compound & space group & case & method & result \\
\hline
VRh$_2$Pd & #123 & - & r2SCAN+SOC & magnetocrystalline anisotropy constant 0.0052 MJ/m³; magneto-crystalline anisotropy energy E$_{MCA}$ 0.0018 meV per magnetic atom \\
full-Heusler Co$_2$MnSi & - & - & DFT (r2SCAN) & lowest plasmon energy 19.23 eV \\
BaAgBiTe$_3$ & #11 & holes & HSE06+SOC & S at carrier concentration 1e+21 cm⁻³ and T = 300 K 8 μV K⁻¹ \\
Cu$_2$AuSbS$_4$ & #121 & holes & HSE06+SOC & (PF/τ)_max (300 K) 13 ×10¹⁰ W/(m K² s); (PF/τ)_max (600 K) 41 ×10¹⁰ W/(m K² s); (PF/τ)_max (900 K) 73 ×10¹⁰ W/(m K² s) \\